Compound & Symmetry & System & Functional & Remark & Result \\
\hline
amorphous In-Ga-Zn-O (In:Ga:Zn = 3:1:2) & - & O atom (bonded to 1 In, 1 Ga and 2 Zn; 3.54 Å from the defect) at an O vacancy (charge 0; the missing O was bonded to 3 In and 1 Ga; nearest metals In at 1.5 Å, Ga at 1.8 Å, In at 2.3 Å, In at 2.4 Å and Zn at 3.0 Å) & r2SCAN & such values missed their lab check; a learned potential made the glass; it may ionize in a larger cell & ¹⁷O quadrupolar coupling constant C_Q -2.13 MHz; EFG asymmetry parameter η 0.58 \\
polar orthorhombic (Pca21) Hf0.5Zr0.5O2 with Er on 6.25% of the cation sites and compensating vacancies on 1.56% of the O sites & - & (111) film at 0% biaxial strain, one quasi-random Hf15Zr15Er2O63 cell, uniform polarization reversal through the tetragonal structure & PBEsol & not checked against measurements & energy barrier for polarization reversal 45.9 meV per formula unit; ΔE(reversed − initial), same dopant site occupancy 13.4 meV per formula unit; half of the polarisation reversal 2P_s along the c-axis 49.7 μC cm⁻² \\
m-HfO₂(1̄11) fluorinated to 18.3 F atoms/nm² & - & recoil ejection of F from the surface, kick along the outward normal to the F atom, which has 1 F-Hf bond to the surface and is outermost, 1.31 nm² cell at 0 K & r²SCAN molecular dynamics & not checked against measurements & threshold recoil energy E_th 7.59 eV; minimum recoil energy for ejection over the removal energy at frozen geometry 1.06 \\
exchange reaction WH₃(O)Cl(g) + SiH₄(g) → WH₄(O)(g) + SiH₃Cl(g) & - & - & PW6B95-D3(BJ)//ωB97X-D3(BJ) & not checked against measurements & ΔH_r(T = 298 K) 110.6 kJ mol⁻¹ \\
a free-standing (001) film of 6 cation layers cut from monoclinic (P21/c) ZrO2 & - & 2×1 cell, bare, doped with 1 La for Zr and 1 interstitial H per 54 Å² cell, dopants in the second cation layer & LDA on r²SCAN+rVV10 geometries & the same calculation in r2SCAN+rVV10 missed its lab check & dopant segregation energy (mid-film reference, negative when segregation is favored) -0.881 eV per La \\
Ge(001) with an overlayer of HfO₂ & - & Ge atom (bonded to 1 F at 1.82 Å and 3 Ge at 2.42 to 2.58 Å; bonded to the added F; 0.8 Å into the Ge from the interface) at a Ge dangling bond (backed by three Ge) with added F (charge 0; at the interface) in a stack & PBEsol ΔSCF on HSE06 geometries & atoms' shifts narrowly missed their lab check; one small model of the interface & change in the same atom's Ge 2p binding energy on introducing the defect 0.68 eV; Ge 2p initial-state shift referenced to the same atom without the defect 0.54 eV; final-state (screening) contribution to the Ge 2p binding energy shift relative to the same atom in the defect-free structure 0.14 eV \\
intermediate in the aqueous oxidation of the Si-As bond of SiH2(OH)-AsH2 (a cluster model of arsenic-doped silicon) by peracetic acid with HF & - & 3 further explicit waters, etchant at 1 mol/L, its parts already together, multistep oxidation; at this point: adduct & ωB97M-V/SMD//B3LYP-D4 & - & Wiberg bond index of the Si–As bond to the leaving group 0.80; IAO net charge q(Si) of the central atom 1.05 e; IAO charge on the leaving As -0.25 e \\
gaseous Ga(iPr)2 & - & name: diisopropylgallium & binary-encounter-Bethe (BEB) theory on G0W0 levels//ωB97X-D3(BJ) & this method missed its lab check & maximum total electron-impact ionization cross section 21.9 Å² \\
gas-phase dissociative ionization e⁻ + ScCl2(OtBu) → ScCl(OtBu) + Cl⁺ + 2 e⁻ & - & - & PBE0-D3(BJ)//ωB97X-D3(BJ) & not checked against measurements & thermodynamic threshold energy at 0 K 18.18 eV \\
GaN (gallium nitride) & - & As on the N site adjacent to Cd on the Ga site (As_N–Cd_Ga), charge 0, spin 1/2, about Cs symmetry, nucleus: Ga with 3 N at 1.92 to 1.94 Å and 1 As at 2.27 Å, 2.27 Å from the atom with the most spin, mean of 2 alike & HSE06 & the isotropic part lacks core polarization & gallium-69 contact hyperfine constant -47.7 MHz; anisotropic part (A∥ − a_iso)/2 of the ⁶⁹Ga hyperfine interaction 2.42 MHz \\
gas-phase oxidative addition Ir(MeCp) + CH3CH2I → Ir(C2H5)(MeCp)I & - & - & ωB97X-D3(BJ) & - & C–I Mayer bond order in the product (broken bond) 0.00; Mayer bond order of the new Ir-I bond in the product 0.79 \\
4H-CSi & No. 186 & antisite C on the Si sublattice adjacent to Cl on the C site (C_Si–Cl_C), on the hexagonal site of C and the quasi-cubic site of Si, net spin 0 μB at charge +3 and 1 μB at charge +2, in a metastable form at charge +2 & HISS & such values missed their lab check & full width at half maximum of the emission band at 0 K for electron capture at charge +3 0.43 eV; 0 K emission peak width (FWHM) for capture of a VBM hole by the +2 charge state 0.46 eV \\